Relaxed structures from a DFT study of Sc on Mg's site in MgZn3Se4 (P-43m)

They can include metastable forms and reference structures, such as a clean host or a free molecule. Learned potentials proposed many of the starting structures, and made any amorphous part.

A periodic cell (Mg5ScSe24Zn18, charge +1), relaxed in r2SCAN with forces of up to 0.17 eV/Å left:
48
Lattice="-5.7376 -5.7376 5.7376 -5.7376 5.7376 5.7376 -5.7376 0 -11.4751" pbc="T T T"
Se -7.208 1.471 -7.201
Zn -8.56 -2.829 -5.766
Mg -5.735 0.001 -5.729
Zn -8.575 2.848 -5.698
Se -7.202 -1.467 -4.264
Se -10.005 1.465 -4.27
Se -9.975 -4.237 -4.246
Zn -8.602 -0.006 -2.868
Zn -2.912 -0.03 -2.907
Zn -5.739 2.858 -2.863
Zn -11.502 -2.834 -2.832
Zn -11.433 2.841 -2.837
Se -7.202 -4.262 -1.474
Se -9.998 -1.472 -1.472
Se -4.282 -1.464 -1.474
Se -12.935 1.469 -1.468
Se -7.213 1.47 -1.474
Se -10.003 4.274 -1.466
Zn -8.605 -2.876 -0.005
Mg -11.456 0 0.001
Mg -5.755 0 -0.005
Zn -8.605 2.86 -0.003
Se -10.008 -4.26 1.465
Se -12.928 -1.466 1.467
Se -7.212 -1.473 1.466
Se -1.494 -1.491 1.496
Se -9.998 1.47 1.468
Se -4.275 1.47 1.463
Se -7.21 4.276 1.46
Zn -5.705 -2.833 2.824
Zn -5.775 2.847 2.83
Zn -14.297 -0.036 2.901
Zn -8.607 -0.005 2.86
Zn -2.905 0.034 2.9
Zn -11.471 2.858 2.856
Se -7.231 -4.235 4.24
Se -10.008 -1.466 4.257
Se -4.268 -1.468 4.268
Se -7.204 1.468 4.262
Sc -5.739 -5.731 5.74
Mg -11.476 0 5.724
Mg -5.737 0.006 5.734
Zn -8.635 2.849 5.689
Zn -8.649 -2.829 5.759
Se -7.204 -1.468 7.202
Se -10.002 1.471 7.194
Zn -8.566 0.036 8.568
Se -9.979 -1.487 9.977

A periodic cell (Mg5ScSe24Zn18, charge -1), relaxed in r2SCAN with forces of up to 0.18 eV/Å left:
48
Lattice="-5.7376 -5.7376 5.7376 -5.7376 5.7376 5.7376 -5.7376 0 -11.4751" pbc="T T T"
Se -7.165 1.541 -7.205
Zn -9.196 -3.428 -6.267
Sc -11.288 -5.438 -5.923
Mg -5.84 -0.035 -5.687
Zn -8.58 2.865 -5.713
Se -12.843 -1.501 -4.365
Se -7.309 -1.538 -4.323
Se -9.989 1.509 -4.259
Se -9.943 -4.281 -4.021
Zn -14.215 0 -2.984
Zn -5.835 -2.797 -2.89
Zn -8.53 -0.015 -2.912
Zn -3.028 -0.05 -2.944
Zn -5.732 2.865 -2.853
Zn -11.444 2.959 -2.914
Zn -11.436 -2.777 -2.795
Se -12.858 1.471 -1.555
Se -4.348 -1.452 -1.458
Se -7.207 1.487 -1.455
Se -7.208 -4.227 -1.402
Se -9.979 -1.386 -1.431
Se -10.025 4.272 -1.4
Mg -11.467 0.061 0.027
Zn -8.62 2.851 0.019
Zn -8.582 -2.769 0.067
Mg -5.817 -0.023 0.067
Se -10.07 -4.247 1.418
Se -1.383 -1.353 1.374
Se -4.285 1.544 1.401
Se -12.937 -1.437 1.492
Se -10.024 1.514 1.515
Se -7.226 4.297 1.467
Se -7.163 -1.521 1.559
Zn -8.561 -0.008 2.794
Zn -2.796 0.148 2.773
Zn -5.762 2.859 2.841
Zn -14.274 -0.056 3.026
Zn -5.162 -3.459 3.489
Se -7.441 -4.275 4.186
Se -10.042 -1.394 4.239
Se -4.173 -1.231 4.162
Se -7.217 1.514 4.259
Zn -8.662 -2.78 5.691
Mg -5.674 0.062 5.673
Zn -8.579 2.968 5.696
Mg -11.474 0.047 5.764
Se -9.9 1.468 7.134
Se -9.919 -1.496 9.917

A periodic cell (Mg5ScSe24Zn18, charge -3), relaxed in r2SCAN with forces of up to 0.17 eV/Å left:
48
Lattice="-5.7376 -5.7376 5.7376 -5.7376 5.7376 5.7376 -5.7376 0 -11.4751" pbc="T T T"
Se -7.052 -1.305 -10.056
Zn -8.515 0.139 -8.611
Se -7.076 1.504 -7.176
Zn -9.58 -3.494 -6.724
Mg -11.375 0.029 -5.808
Mg -5.779 -0.056 -5.653
Zn -8.511 2.793 -5.653
Se -12.833 -1.471 -4.315
Se -7.268 -1.487 -4.26
Se -9.895 -4.209 -4.168
Se -9.973 1.465 -4.215
Zn -11.386 -2.846 -2.862
Zn -14.21 0.024 -2.926
Zn -11.448 2.923 -2.888
Zn -5.835 -2.797 -2.845
Zn -8.507 -0.003 -2.843
Zn -2.989 0.085 -2.842
Se -15.519 -1.613 -1.472
Se -4.337 -1.413 -1.457
Se -12.902 1.55 -1.509
Se -7.246 -4.202 -1.361
Se -10.031 -1.362 -1.428
Se -7.185 1.507 -1.393
Se -9.994 4.272 -1.406
Mg -11.538 0.085 0.027
Zn -8.624 -2.704 0.07
Mg -5.782 -0.011 0.126
Zn -8.612 2.891 0.092
Se -10.079 -4.198 1.442
Se -12.941 -1.421 1.544
Se -10.061 1.508 1.532
Se -4.281 1.557 1.466
Se -7.243 4.34 1.528
Se -7.21 -1.48 1.555
Zn -8.579 0.021 2.833
Zn -11.468 -2.826 2.932
Zn -5.683 2.944 2.881
Zn -14.36 0.042 2.976
Se -4.269 -1.231 4.057
Se -7.141 1.534 4.214
Se -7.56 -4.119 4.304
Se -10.111 -1.31 4.281
Sc -5.604 -5.502 5.434
Zn -8.401 3.115 5.594
Zn -8.746 -2.688 5.775
Mg -11.479 0.139 5.876
Se -9.637 1.505 6.874
Zn -11.037 1.102 8.805

A periodic cell (Mg5ScSe24Zn18, charge -3, atomic moments summing to 1.2 μB), relaxed in r2SCAN with forces of up to 0.14 eV/Å left:
48
Lattice="-5.7376 -5.7376 5.7376 -5.7376 5.7376 5.7376 -5.7376 0 -11.4751" pbc="T T T"
Se -7.082 -1.345 -10.11
Se -7.165 1.517 -7.202
Zn -9.299 -3.545 -6.289
Mg -11.37 -0.006 -5.828
Zn -8.599 2.864 -5.751
Mg -5.84 -0.053 -5.718
Se -12.838 -1.496 -4.362
Se -7.295 -1.505 -4.288
Se -9.984 1.483 -4.268
Se -9.939 -4.245 -3.992
Zn -5.848 -2.786 -2.856
Zn -14.224 -0.022 -2.941
Zn -8.537 0.01 -2.889
Zn -3.027 0.006 -2.911
Zn -11.454 2.931 -2.924
Zn -11.417 -2.807 -2.798
Se -15.625 -1.508 -1.545
Se -4.321 -1.47 -1.45
Se -12.841 1.485 -1.548
Se -7.215 -4.207 -1.354
Se -10 -1.346 -1.411
Se -7.19 1.512 -1.444
Se -10.01 4.25 -1.404
Mg -11.503 0.075 0.042
Zn -8.599 -2.722 0.069
Mg -5.781 -0.013 0.053
Zn -8.61 2.869 0.056
Se -10.099 -4.23 1.379
Se -4.274 1.52 1.404
Se -7.184 -1.459 1.531
Se -12.964 -1.428 1.499
Se -10.051 1.528 1.536
Se -7.226 4.306 1.512
Zn -8.573 0.022 2.815
Zn -2.789 0.095 2.789
Zn -11.475 -2.837 2.866
Zn -5.67 2.875 2.879
Zn -14.315 0.013 3.015
Zn -5.156 -3.728 3.447
Se -7.541 -4.176 4.141
Se -4.17 -1.288 4.124
Se -10.085 -1.347 4.239
Se -7.168 1.492 4.242
Sc -5.585 -5.412 5.506
Zn -8.682 -2.771 5.694
Zn -8.489 2.97 5.677
Mg -11.488 0.063 5.807
Se -9.823 1.456 7.044

A periodic cell (Mg5ScSe24Zn18, charge -2, atomic moments summing to 0.7 μB), relaxed in r2SCAN with forces of up to 0.17 eV/Å left:
48
Lattice="-5.7376 -5.7376 5.7376 -5.7376 5.7376 5.7376 -5.7376 0 -11.4751" pbc="T T T"
Se -7.115 -1.368 -10.08
Se -7.136 1.537 -7.214
Zn -9.256 -3.383 -6.252
Mg -5.828 -0.038 -5.701
Zn -8.591 2.854 -5.745
Se -12.824 -1.507 -4.386
Se -7.295 -1.514 -4.308
Se -9.99 1.496 -4.261
Se -9.885 -4.242 -3.997
Zn -14.208 -0.04 -2.985
Zn -5.836 -2.795 -2.874
Zn -8.533 0 -2.901
Zn -3.017 -0.004 -2.916
Zn -11.468 2.921 -2.901
Zn -11.413 -2.781 -2.818
Se -15.624 -1.511 -1.56
Se -4.34 -1.45 -1.455
Se -12.889 1.47 -1.539
Se -7.213 -4.213 -1.378
Se -9.995 -1.359 -1.424
Se -7.195 1.494 -1.447
Se -10.02 4.247 -1.398
Mg -11.498 0.07 0.035
Zn -8.609 2.854 0.035
Zn -8.602 -2.742 0.067
Mg -5.803 -0.018 0.077
Se -10.083 -4.236 1.409
Se -4.283 1.548 1.407
Se -7.186 -1.494 1.546
Se -12.957 -1.437 1.498
Se -10.036 1.52 1.516
Se -7.228 4.306 1.488
Zn -8.565 0.013 2.8
Zn -2.788 0.143 2.788
Zn -11.477 -2.855 2.873
Zn -5.719 2.885 2.854
Zn -14.295 -0.034 3.035
Zn -5.125 -3.724 3.492
Se -4.201 -1.248 4.098
Se -7.488 -4.225 4.187
Se -10.069 -1.364 4.224
Se -7.194 1.523 4.245
Sc -5.574 -5.444 5.554
Mg -5.647 0.04 5.642
Zn -8.69 -2.765 5.677
Zn -8.546 2.974 5.695
Mg -11.486 0.05 5.775
Se -9.855 1.436 7.077

A periodic cell (Mg5ScSe24Zn18, atomic moments summing to 0.7 μB), relaxed in r2SCAN with forces of up to 0.19 eV/Å left:
48
Lattice="-5.7376 -5.7376 5.7376 -5.7376 5.7376 5.7376 -5.7376 0 -11.4751" pbc="T T T"
Se -7.186 1.456 -7.224
Zn -8.565 -2.833 -5.745
Mg -5.722 0.004 -5.747
Zn -8.576 2.838 -5.741
Se -7.181 -1.446 -4.262
Se -10.001 1.468 -4.265
Se -9.945 -4.185 -4.224
Zn -8.604 -0.003 -2.869
Zn -2.881 -0.002 -2.885
Zn -5.739 2.862 -2.871
Zn -11.467 -2.835 -2.847
Zn -11.469 2.848 -2.843
Se -7.202 -4.261 -1.469
Se -4.266 -1.47 -1.479
Se -12.949 1.454 -1.462
Se -7.206 1.47 -1.475
Se -9.994 4.268 -1.47
Se -9.998 -1.447 -1.449
Zn -8.605 -2.872 -0.004
Mg -11.48 0.003 0.014
Mg -5.732 0.003 -0.018
Zn -8.604 2.86 -0.004
Se -7.214 -1.447 1.444
Se -10.007 -4.262 1.462
Se -12.946 -1.473 1.474
Se -10.004 1.47 1.468
Se -4.26 1.454 1.455
Se -7.216 4.267 1.466
Zn -5.737 -2.831 2.837
Zn -5.741 2.845 2.837
Zn -14.329 -0.002 2.879
Zn -8.608 -0.004 2.864
Zn -2.876 -0.007 2.876
Zn -11.47 2.863 2.863
Se -7.261 -4.184 4.214
Se -4.219 4.191 4.218
Se -4.271 -1.463 4.272
Se -10.031 -1.446 4.257
Se -7.21 1.468 4.26
Sc -5.735 -5.729 5.734
Zn -8.644 -2.835 5.734
Mg -11.49 0.005 5.744
Mg -5.738 0.009 5.736
Zn -8.633 2.842 5.733
Se -7.202 -1.466 7.198
Se -10.02 1.457 7.216
Se -7.252 4.193 7.25
Zn -8.595 -0.007 8.592

A periodic cell (Mg5ScSe24Zn18, charge -1), relaxed in r2SCAN with forces of up to 0.24 eV/Å left:
48
Lattice="-5.7376 -5.7376 5.7376 -5.7376 5.7376 5.7376 -5.7376 0 -11.4751" pbc="T T T"
Se -7.154 1.425 -7.259
Se -9.941 4.206 -7.246
Zn -8.495 -2.809 -5.887
Mg -11.489 0.015 -5.703
Mg -5.711 0.003 -5.704
Zn -8.515 2.805 -5.739
Sc -11.273 5.581 -5.439
Se -9.967 -3.968 -4.279
Se -7.199 -1.453 -4.265
Se -9.936 1.419 -4.294
Zn -10.661 3.686 -3.595
Zn -11.512 -2.75 -2.818
Zn -8.592 -0.019 -2.842
Zn -2.879 -0.019 -2.818
Zn -14.327 0.086 -2.823
Zn -5.722 2.855 -2.836
Se -7.333 -4.366 -1.571
Se -12.899 1.537 -1.564
Se -4.353 -1.493 -1.497
Se -10.007 -1.432 -1.409
Se -7.199 1.458 -1.427
Se -9.971 4.195 -1.239
Zn -8.592 -2.926 -0.038
Mg -5.761 -0.036 0.03
Mg -11.549 0.079 -0.041
Zn -8.581 2.805 0.126
Se -9.984 -4.271 1.51
Se -12.865 -1.505 1.451
Se -7.232 -1.517 1.488
Se -1.693 -1.519 1.471
Se -10.03 1.41 1.524
Se -4.32 1.49 1.469
Se -7.199 4.269 1.532
Zn -14.687 -0.235 2.602
Zn -5.769 -2.912 2.9
Zn -8.634 -0.054 2.891
Zn -2.945 0.025 2.862
Zn -11.561 2.802 2.875
Zn -5.773 2.854 2.9
Se -10.011 -1.494 4.322
Se -4.325 -1.441 4.253
Se -7.245 1.452 4.288
Se -7.169 -4.347 4.362
Mg -11.574 -0.001 5.691
Zn -8.731 2.833 5.704
Zn -8.586 -2.891 5.767
Se -7.251 -1.429 7.225
Se -10.091 1.425 7.196

A periodic cell (Mg11ScSe48Zn36, charge +1), relaxed in r2SCAN:
96
Lattice="5.7376 11.4751 5.7376 5.7376 5.7376 -11.4751 -5.7376 11.4751 -5.7376" pbc="T T T"
Zn 0.043 14.317 -14.3
Se 1.477 15.754 -12.929
Mg 0.002 11.479 -11.471
Zn 2.876 14.344 -11.464
Zn -2.859 14.353 -11.478
Mg -0.002 17.213 -11.458
Zn 2.863 20.076 -11.467
Zn 2.839 8.658 -11.436
Se 4.273 10.03 -10.003
Se 1.469 12.948 -10.008
Se -1.472 15.743 -9.999
Se 4.266 15.751 -10.007
Se 1.465 18.682 -10.005
Se 4.269 21.479 -10.009
Zn 2.837 5.785 -8.561
Zn -0.003 8.616 -8.596
Zn 5.704 8.66 -8.564
Zn -2.823 11.523 -8.639
Zn 2.862 11.491 -8.6
Zn 5.721 14.341 -8.617
Zn 0.013 14.352 -8.612
Zn 2.863 17.21 -8.611
Zn 5.726 20.077 -8.606
Zn 2.868 22.942 -8.614
Se 4.275 7.217 -7.191
Se 1.477 10.006 -7.21
Se 7.211 10.012 -7.199
Se 4.271 12.946 -7.206
Se -1.453 12.955 -7.2
Se 1.472 15.745 -7.206
Se 7.194 15.746 -7.211
Se 4.264 18.68 -7.207
Se 1.467 21.483 -7.213
Se 7.203 21.482 -7.208
Se 4.27 24.42 -7.21
Zn 8.567 14.311 -5.774
Zn -2.827 14.398 -5.771
Mg 0.004 5.742 -5.735
Zn -2.825 8.579 -5.695
Zn 2.863 8.615 -5.725
Sc -5.73 11.474 -5.729
Mg 0.018 11.475 -5.741
Mg 5.73 11.477 -5.734
Zn 2.867 14.34 -5.743
Mg 0.003 17.215 -5.746
Mg 5.726 17.215 -5.735
Zn 2.866 20.083 -5.75
Se 1.467 7.21 -4.269
Se -1.454 10.017 -4.262
Se 4.269 10.007 -4.266
Se 1.471 12.944 -4.273
Se 7.205 12.948 -4.268
Se 4.262 15.745 -4.27
Se -1.461 15.75 -4.264
Se 1.469 18.685 -4.27
Se 7.2 18.691 -4.267
Se 4.266 21.483 -4.269
Se -4.248 12.977 -4.249
Se 9.986 15.729 -4.244
Zn 0.039 2.92 -2.899
Zn -2.857 5.733 -2.857
Zn 2.875 5.753 -2.876
Zn 0.011 8.606 -2.863
Zn 5.732 8.602 -2.871
Zn 2.864 11.472 -2.875
Zn 0.009 14.338 -2.875
Zn 5.725 14.345 -2.871
Zn 2.861 17.205 -2.869
Zn -0.037 20.049 -2.908
Zn -2.825 11.454 -2.826
Se 1.472 4.293 -1.465
Se -1.47 7.218 -1.471
Se 4.269 7.209 -1.467
Se 1.467 10.013 -1.472
Se 4.267 12.942 -1.473
Se -1.462 12.953 -1.463
Se 1.466 15.741 -1.469
Se 7.206 15.746 -1.472
Se -1.472 18.673 -1.472
Se 4.265 18.682 -1.468
Se 1.494 21.466 -1.489
Mg 0.001 5.763 0
Zn 2.858 8.604 -0.017
Mg 0.002 11.473 0.001
Mg 5.74 11.478 -0.012
Zn 2.869 14.34 -0.011
Mg 0.003 17.206 0.003
Se 1.47 7.217 1.47
Se 4.264 10.009 1.457
Se 1.467 12.95 1.467
Se 7.208 12.952 1.462
Se 4.267 15.745 1.466
Se 1.475 18.676 1.475
Zn 2.831 11.445 2.832
Zn 2.857 5.733 2.856
Se 4.258 12.968 4.258

A periodic cell (Mg5ScSe24Zn18, charge +1), relaxed in HSE06:
48
Lattice="-5.7376 -5.7376 5.7376 -5.7376 5.7376 5.7376 -5.7376 0 -11.4751" pbc="T T T"
Se -7.204 1.471 -7.199
Zn -8.567 -2.836 -5.767
Mg -5.736 0.004 -5.727
Zn -8.578 2.849 -5.699
Se -9.991 -4.253 -4.258
Se -7.202 -1.467 -4.27
Se -10.007 1.459 -4.274
Zn -8.6 -0.004 -2.868
Zn -2.903 -0.033 -2.905
Zn -5.737 2.86 -2.864
Zn -11.498 -2.836 -2.836
Zn -11.428 2.847 -2.843
Se -7.203 -4.265 -1.475
Se -10.001 -1.468 -1.469
Se -4.283 -1.461 -1.469
Se -12.929 1.47 -1.471
Se -7.207 1.468 -1.472
Se -10.008 4.279 -1.457
Zn -8.604 -2.877 -0.004
Mg -11.457 0.002 0
Mg -5.755 0.002 -0.005
Zn -8.604 2.86 -0.004
Se -10.006 -4.265 1.468
Se -12.927 -1.463 1.463
Se -7.209 -1.47 1.463
Se -1.481 -1.481 1.48
Se -10.001 1.468 1.465
Se -4.281 1.47 1.464
Se -7.202 4.279 1.451
Zn -5.71 -2.836 2.828
Zn -5.779 2.85 2.837
Zn -14.306 -0.035 2.898
Zn -8.609 -0.004 2.86
Zn -2.898 0.037 2.893
Zn -11.471 2.86 2.857
Se -7.217 -4.253 4.251
Se -10.008 -1.466 4.265
Se -4.268 -1.463 4.267
Se -7.202 1.459 4.266
Sc -5.74 -5.731 5.739
Mg -11.475 0.004 5.722
Mg -5.737 0.003 5.734
Zn -8.632 2.848 5.689
Zn -8.642 -2.836 5.758
Se -7.204 -1.463 7.202
Se -10.005 1.471 7.193
Zn -8.574 0.037 8.575
Se -9.995 -1.475 9.992

A periodic cell (Mg5ScSe24Zn18, net moment 1 μB), relaxed in HSE06:
48
Lattice="-5.7376 -5.7376 5.7376 -5.7376 5.7376 5.7376 -5.7376 0 -11.4751" pbc="T T T"
Se -10.01 -1.455 -7.2
Se -7.178 1.449 -7.221
Zn -8.579 -2.836 -5.736
Mg -5.715 0.004 -5.746
Zn -8.581 2.834 -5.746
Se -7.18 -1.441 -4.271
Se -10.003 1.457 -4.274
Se -9.959 -4.205 -4.229
Zn -11.468 -2.838 -2.852
Zn -8.601 0.001 -2.87
Zn -2.879 0 -2.887
Zn -11.477 2.833 -2.85
Se -7.196 -4.257 -1.469
Se -4.256 -1.472 -1.468
Se -10.005 -1.44 -1.452
Se -7.201 1.474 -1.47
Se -10.009 4.266 -1.479
Se -12.95 1.45 -1.444
Zn -8.603 -2.859 -0.008
Mg -11.476 0.003 0.017
Mg -5.731 0.002 -0.026
Zn -8.604 2.872 -0.006
Se -7.206 -1.441 1.442
Se -4.26 1.45 1.435
Se -10.01 -4.254 1.457
Se -12.949 -1.468 1.458
Se -10.006 1.474 1.461
Se -7.203 4.264 1.472
Zn -5.738 -2.832 2.843
Zn -5.731 2.834 2.84
Zn -11.48 -2.864 2.862
Zn -14.33 -0.001 2.876
Zn -8.608 0.001 2.861
Zn -2.874 -0.001 2.868
Zn -11.466 2.875 2.862
Se -7.252 -4.2 4.217
Se -4.229 4.203 4.227
Se -10.031 -1.443 4.259
Se -7.205 1.461 4.263
Sc -5.737 -5.728 5.734
Zn -8.631 -2.833 5.727
Mg -11.494 0.001 5.739
Mg -5.738 0.008 5.736
Zn -8.627 2.834 5.741
Se -7.198 -1.46 7.196
Se -10.034 1.449 7.215
Se -7.24 4.204 7.242
Zn -8.598 -0.003 8.598

A periodic cell (Mg5ScSe24Zn18, charge -1), relaxed in HSE06:
48
Lattice="-5.7376 -5.7376 5.7376 -5.7376 5.7376 5.7376 -5.7376 0 -11.4751" pbc="T T T"
Se -7.165 1.535 -7.204
Zn -9.186 -3.426 -6.258
Mg -5.845 -0.038 -5.682
Zn -8.587 2.872 -5.716
Se -7.322 -1.548 -4.337
Se -9.99 1.504 -4.259
Se -9.955 -4.292 -4.03
Zn -14.215 -0.004 -2.979
Zn -5.836 -2.791 -2.896
Zn -3.025 -0.051 -2.943
Zn -8.529 -0.018 -2.912
Zn -11.45 2.956 -2.917
Zn -11.437 -2.774 -2.796
Se -12.855 1.465 -1.551
Se -7.201 1.487 -1.456
Se -7.205 -4.222 -1.402
Se -4.346 -1.454 -1.448
Se -9.982 -1.382 -1.428
Se -10.034 4.277 -1.399
Mg -11.466 0.061 0.029
Zn -8.624 2.846 0.017
Zn -8.576 -2.762 0.072
Mg -5.823 -0.026 0.068
Se -10.068 -4.245 1.413
Se -1.358 -1.334 1.354
Se -4.292 1.534 1.405
Se -12.935 -1.433 1.483
Se -10.03 1.511 1.515
Se -7.223 4.295 1.46
Se -7.144 -1.529 1.571
Zn -8.56 -0.011 2.791
Zn -2.791 0.137 2.768
Zn -5.759 2.866 2.85
Zn -11.468 -2.864 2.881
Zn -14.274 -0.053 3.021
Zn -5.174 -3.453 3.475
Se -7.433 -4.286 4.198
Se -10.042 -1.388 4.244
Se -4.177 -1.238 4.168
Se -7.214 1.504 4.258
Sc -5.551 -5.427 5.552
Zn -8.667 -2.784 5.696
Mg -5.674 0.063 5.675
Zn -8.567 2.966 5.7
Mg -11.477 0.049 5.764
Se -7.105 -1.497 7.105
Se -9.897 1.462 7.129
Se -9.934 -1.474 9.934

A periodic cell (Mg5ScSe24Zn18, charge -3), relaxed in HSE06:
48
Lattice="-5.7376 -5.7376 5.7376 -5.7376 5.7376 5.7376 -5.7376 0 -11.4751" pbc="T T T"
Se -7.038 -1.291 -10.076
Zn -8.508 0.136 -8.623
Se -7.064 1.501 -7.178
Zn -9.569 -3.478 -6.718
Mg -11.377 0.037 -5.806
Zn -8.506 2.786 -5.656
Mg -5.786 -0.062 -5.644
Se -12.829 -1.463 -4.319
Se -7.288 -1.504 -4.274
Se -9.907 -4.226 -4.183
Se -9.971 1.462 -4.215
Zn -11.38 -2.845 -2.872
Zn -14.209 0.018 -2.913
Zn -11.442 2.933 -2.9
Zn -5.838 -2.783 -2.841
Zn -8.512 -0.011 -2.843
Zn -2.978 0.099 -2.833
Se -15.529 -1.6 -1.454
Se -12.895 1.557 -1.509
Se -7.244 -4.202 -1.366
Se -10.034 -1.364 -1.424
Se -4.335 -1.402 -1.447
Se -7.182 1.503 -1.396
Se -9.999 4.275 -1.398
Mg -11.538 0.086 0.025
Zn -8.616 -2.706 0.074
Mg -5.79 -0.014 0.13
Zn -8.616 2.875 0.086
Se -10.076 -4.201 1.434
Se -12.937 -1.42 1.537
Se -10.071 1.505 1.536
Se -4.292 1.547 1.469
Se -7.254 4.338 1.521
Se -7.187 -1.498 1.573
Zn -8.574 0.016 2.83
Zn -11.463 -2.828 2.928
Zn -5.685 2.953 2.882
Zn -14.364 0.042 2.97
Se -4.278 -1.218 4.057
Se -7.141 1.529 4.215
Se -7.549 -4.119 4.335
Se -10.114 -1.304 4.283
Sc -5.605 -5.503 5.429
Zn -8.4 3.114 5.598
Zn -8.753 -2.682 5.79
Mg -11.487 0.134 5.874
Se -9.628 1.483 6.868
Zn -11.056 1.121 8.793

A periodic cell (Mg5ScSe24Zn18, charge -2, net moment 1 μB), relaxed in HSE06:
48
Lattice="-5.7376 -5.7376 5.7376 -5.7376 5.7376 5.7376 -5.7376 0 -11.4751" pbc="T T T"
Se -7.113 -1.358 -10.086
Zn -8.525 0.135 -8.685
Se -7.131 1.537 -7.215
Zn -9.244 -3.392 -6.258
Zn -8.596 2.862 -5.755
Mg -5.835 -0.04 -5.697
Se -7.306 -1.518 -4.317
Se -9.988 1.5 -4.263
Se -9.886 -4.255 -4.016
Zn -14.21 -0.036 -2.97
Zn -5.84 -2.784 -2.877
Zn -8.536 0 -2.9
Zn -3.024 -0.012 -2.923
Zn -11.464 2.933 -2.91
Zn -11.405 -2.788 -2.832
Se -15.644 -1.483 -1.544
Se -12.871 1.47 -1.541
Se -7.205 -4.214 -1.378
Se -4.341 -1.453 -1.444
Se -9.998 -1.359 -1.423
Se -7.194 1.496 -1.444
Se -10.026 4.261 -1.396
Mg -11.492 0.07 0.036
Zn -8.617 2.855 0.037
Zn -8.594 -2.74 0.068
Mg -5.806 -0.02 0.075
Se -10.084 -4.236 1.398
Se -4.284 1.54 1.402
Se -12.952 -1.436 1.485
Se -10.042 1.518 1.521
Se -7.226 4.301 1.484
Se -7.163 -1.505 1.557
Zn -8.562 0.005 2.799
Zn -11.476 -2.852 2.869
Zn -5.716 2.884 2.865
Zn -14.288 -0.033 3.026
Zn -5.144 -3.689 3.483
Se -4.207 -1.24 4.117
Se -7.478 -4.251 4.183
Se -10.067 -1.368 4.232
Se -7.198 1.513 4.247
Sc -5.598 -5.441 5.583
Zn -8.674 -2.777 5.675
Mg -5.652 0.049 5.651
Zn -8.542 2.971 5.705
Mg -11.49 0.044 5.773
Se -7.088 -1.501 7.087
Se -9.861 1.426 7.077

A periodic cell (Mg5ScSe24Zn18, charge +1), relaxed in DD-RSH-CAM:
48
Lattice="-5.7376 -5.7376 5.7376 -5.7376 5.7376 5.7376 -5.7376 0 -11.4751" pbc="T T T"
Se -7.196 1.462 -7.195
Zn -8.566 -2.836 -5.765
Mg -5.735 0.004 -5.727
Zn -8.577 2.846 -5.701
Se -9.996 -4.258 -4.262
Se -7.194 -1.459 -4.276
Se -10.014 1.453 -4.282
Zn -8.6 -0.001 -2.868
Zn -2.904 -0.031 -2.907
Zn -5.738 2.862 -2.865
Zn -11.497 -2.835 -2.835
Zn -11.43 2.845 -2.841
Se -7.195 -4.27 -1.467
Se -10.007 -1.46 -1.461
Se -4.288 -1.454 -1.461
Se -12.924 1.46 -1.462
Se -7.201 1.463 -1.466
Se -10.015 4.287 -1.452
Zn -8.604 -2.876 -0.004
Mg -11.456 0.002 0.002
Mg -5.755 0.002 -0.007
Zn -8.605 2.862 -0.004
Se -7.195 4.286 1.446
Se -10.014 -4.27 1.46
Se -12.922 -1.456 1.455
Se -7.203 -1.461 1.455
Se -1.476 -1.477 1.476
Se -10.008 1.463 1.459
Se -4.286 1.461 1.455
Zn -5.711 -2.835 2.827
Zn -5.778 2.847 2.835
Zn -14.305 -0.032 2.899
Zn -8.609 -0.002 2.86
Zn -2.899 0.036 2.895
Zn -11.471 2.861 2.858
Se -7.213 -4.259 4.255
Se -10.016 -1.457 4.27
Se -4.277 -1.459 4.276
Se -7.194 1.453 4.273
Sc -5.74 -5.733 5.739
Mg -11.476 0.004 5.722
Mg -5.737 0.002 5.734
Zn -8.633 2.845 5.691
Zn -8.643 -2.835 5.757
Se -7.196 -1.459 7.194
Se -10.013 1.462 7.188
Zn -8.573 0.035 8.574
Se -10 -1.472 9.996

A periodic cell (Mg5ScSe24Zn18, charge -1), relaxed in DD-RSH-CAM:
48
Lattice="-5.7376 -5.7376 5.7376 -5.7376 5.7376 5.7376 -5.7376 0 -11.4751" pbc="T T T"
Se -7.156 1.53 -7.2
Zn -9.167 -3.394 -6.241
Mg -11.413 0.065 -5.797
Mg -5.853 -0.043 -5.686
Zn -8.587 2.867 -5.717
Se -7.335 -1.562 -4.369
Se -12.838 -1.488 -4.371
Se -9.997 1.496 -4.262
Se -9.962 -4.302 -4.025
Zn -3.031 -0.054 -2.951
Zn -14.223 0.006 -2.968
Zn -5.845 -2.798 -2.908
Zn -8.532 -0.026 -2.92
Zn -11.447 2.958 -2.913
Zn -11.431 -2.767 -2.791
Se -12.841 1.465 -1.541
Se -7.195 1.469 -1.454
Se -7.198 -4.227 -1.394
Se -9.978 -1.373 -1.409
Se -4.364 -1.449 -1.45
Se -10.038 4.281 -1.386
Mg -11.463 0.065 0.032
Zn -8.621 2.838 0.017
Zn -8.568 -2.766 0.084
Mg -5.823 -0.033 0.072
Se -1.348 -1.329 1.341
Se -10.082 -4.255 1.4
Se -4.301 1.528 1.393
Se -12.929 -1.427 1.474
Se -10.028 1.498 1.516
Se -7.214 4.299 1.451
Se -7.112 -1.543 1.587
Zn -8.55 -0.019 2.799
Zn -2.786 0.145 2.76
Zn -11.47 -2.866 2.879
Zn -5.758 2.862 2.85
Zn -14.27 -0.055 3.026
Zn -5.194 -3.418 3.453
Se -7.439 -4.297 4.202
Se -10.054 -1.38 4.247
Se -4.18 -1.218 4.173
Se -7.209 1.497 4.267
Sc -5.552 -5.423 5.552
Zn -8.668 -2.779 5.695
Zn -8.573 2.968 5.692
Mg -11.476 0.053 5.764
Se -9.902 1.463 7.117
Se -9.943 -1.473 9.942
